Compound & Space group & Case & Theory & Remark & Specific surface energy [J/m²] \\
\hline
tetragonal TaNb2Mn3(110) slab & P4/mmm & thickness t = 8.6 Å & HSE06 & doubtful: it includes the strain energy of another functional's geometry & 1.90 \\
CuSnSb & F-43m & (110) surface, 9.1 Å film & PET-MAD-S 1.6 (machine-learned potential) & - & 0.42 \\
tetragonal Ca5Mg4Y(101) slab & P4/mmm & thickness t = 3.8 Å & HSE12s & doubtful: it includes the strain energy of another functional's geometry & 0.65 \\
tetragonal SrPd2Si2(100) slab & I4/mmm & thickness t = 6.4 Å & PBEsol & - & 1.15 \\
rhombohedral Rh(0001) slab & R-3m & thickness t = 6.5 Å & r²SCAN & - & 2.12 \\
tetragonal YCu4(001) slab & I4/mmm & thickness t = 6.7 Å & PET-OMAD-S (machine-learned potential) & - & 1.22 \\
tetragonal FeCo2Al3(110) slab & P4/mmm & thickness t = 6.0 Å & EAM (force field) & - & 1.35 \\
monoclinic FeAs4(001) slab & C2/m & thickness t = 9.3 Å & r²SCAN & - & 1.34 \\
monoclinic Au4Cu5Zn(010) slab & C2/m & thickness t = 7.7 Å & PBEsol & - & 1.46 \\
tetragonal LaRuNiAs2(100) slab & P4/nmm & thickness t = 8.5 Å & HSE06 & doubtful: it includes the strain energy of another functional's geometry & 1.31 \\
monoclinic HfZrCoSi2(010) slab & C2/m & thickness t = 7.7 Å & HSE06 & doubtful: it includes the strain energy of another functional's geometry & 2.69 \\
Heusler ScPd2Al & Fm-3m & (110) surface, 6.7 Å film & vdW-DF-cx & doubtful: it includes the strain energy of another functional's geometry & 1.67 \\
Ti2Ir3Sn2 & R3m & (11-20) surface, 8.8 Å film & PET-OMat-S (machine-learned potential) & - & 1.35 \\
monoclinic PbCd2ZnSe4(010) slab & Cm & thickness t = 4.2 Å & PBEsol & - & 0.21 \\
monoclinic GeSiN2O(010) slab & Cc & thickness t = 11.3 Å & LDA & doubtful: it includes the strain energy of another functional's geometry & 2.08 \\
hexagonal Pd2AsTe(11-20) slab & P-6m2 & thickness t = 4.0 Å & optB86b-vdW & doubtful: it includes the strain energy of another functional's geometry & 0.64 \\
RaCa2As2 & P-3m1 & (11-20) surface, 7.3 Å film & PET-MAD-S 1.6+D3(BJ) (machine-learned potential) & - & 0.89 \\
HfWS4 & P21 & (100) surface, 11.3 Å film & r²SCAN & doubtful: it includes the strain energy of another functional's geometry & 0.64 \\
tetragonal Pt2Ni3(101) slab & I4/mmm & thickness t = 7.9 Å & PBEsol & - & 2.43 \\
rhombohedral Au2Ag3(0001) slab & R-3m & thickness t = 11.8 Å & PET-MAD-S 1.6 (machine-learned potential) & - & 1.02 \\
trigonal HfZr2SiC4(11-20) slab & P3m1 & thickness t = 3.4 Å & PET-OMat-S (machine-learned potential) & - & 1.10 \\
tetragonal Ta2NbGe2(100) slab & P4/mbm & thickness t = 3.4 Å & PBEsol & - & 2.51 \\
HfTa2Nb2C5 & C2/m & (001) surface, 10.0 Å film & MACE-MPA-0 (machine-learned potential) & - & 2.44 \\
Au4In & I4/m & (100) surface, 9.9 Å film & HSE06 & doubtful: it includes the strain energy of another functional's geometry & 0.90 \\
monoclinic SrBiO2Br(010) slab & P21/m & thickness t = 4.2 Å & PBEsol+D3(BJ) & doubtful: it includes the strain energy of another functional's geometry & 0.72 \\
trigonal BaRhBiO6(11-20) slab & P312 & thickness t = 10.8 Å & BEEF-vdW & doubtful: it includes the strain energy of another functional's geometry & 0.60 \\
wolframite-type ScTaO4(110) slab & - & thickness t = 11.0 Å & vdW-DF-cx & doubtful: it includes the strain energy of another functional's geometry & 1.70 \\
orthorhombic CoPS(100) slab & Pca21 & thickness t = 8.0 Å & r²SCAN & - & 1.34 \\
tetragonal MnFe2CoNi2(110) slab & P4/mmm & thickness t = 3.4 Å & MEAM (force field) & - & 1.95 \\
orthorhombic FeCoSi(010) slab & Pnma & thickness t = 7.4 Å & vdW-DF2 & doubtful: it includes the strain energy of another functional's geometry & 1.28 \\
rhombohedral SrThCl6(10-10) slab & R-3 & thickness t = 9.8 Å & r²SCAN & doubtful: it includes the strain energy of another functional's geometry & 0.31 \\
orthorhombic Mg8Pd2Sn3(100) slab & Cmmm & thickness t = 13.0 Å & r2SCAN+rVV10 & doubtful: it includes the strain energy of another functional's geometry & 0.69 \\